Compound  Symmetry  Method  Result
Ba4PuN5  I4, no. 79  r2SCAN meta-GGA  Ba 5p electron count per atom (filled states) 5.9; Ba 5p-band center vs. VBM (occupied states) -12.82 eV; Pu 6d electron count per atom (filled states) 2.1; Pu 6d-band center vs. VBM (occupied states) -2.68 eV; Pu 5f electron count per atom (filled states) 5.0; Pu 5f-band center vs. VBM (occupied states) -1.57 eV
BiScO3  Pnma, no. 62  r2SCAN meta-GGA  Bi 6s electron count per atom (filled states) 1.7; Bi 6s-band center vs. VBM (occupied states) -7.97 eV; Bi 6p electron count per atom (filled states) 1.4; Bi 6p-band center vs. VBM (occupied states) -3.21 eV; Sc 3d electron count per atom (filled states) 1.2; Sc 3d-band center vs. VBM (occupied states) -2.66 eV
Sr2Zn3Al4Ge  P-4m2, no. 115  r2SCAN meta-GGA  Ge 4p electron count per atom (filled states) 3.2; Ge 4p-band center vs. EF (occupied states) -3.49 eV
ordered Sr0.5Ca0.5H2  Pnma, no. 62  r2SCAN meta-GGA  H 1s electron count per atom (filled states) 1.6; H 1s-band center vs. VBM (occupied states) -1.40 eV